Simulation summary

Within DFT-HSE06, MnRuNiAl (F-43m) is found to have a bulk modulus of 164 GPa.
Within MACE-MPA-0 (machine-learned potential), TaNi2In (Fm-3m) is found to have a bulk modulus of 174 GPa.
TaNb3C2N2 (P3m1) was studied in SevenNet-0 (machine-learned potential), where its bulk modulus equals 270 GPa.
Within PET-OMat-S+D3(BJ) (machine-learned potential), Li2AcGaSe3S (Cm) is found to have a bulk modulus of 54 GPa.
Within DFT-PBEsol, Ru4Zn2AlGe (P4/mmm) is found to have a bulk modulus of 224 GPa.
Cu2HgPbSe2Te2 (Fmm2) was studied in PET-OMAD-S (machine-learned potential), where its bulk modulus equals 50 GPa.
CsRbZn2P2 (P-3m1) was studied in DFT-PBEsol, where its bulk modulus equals 39 GPa.
Within SevenNet-l3i5 (machine-learned potential), Ni3InSn2 (P6/mmm) is found to have a bulk modulus of 110 GPa.